crystal	symmetry	theory	computed band gap [eV]
TiNbAl2	P4/mmm	HSE06 hybrid DFT	0.00
MoS₃SeW	R3m	DFT-LDA	0.86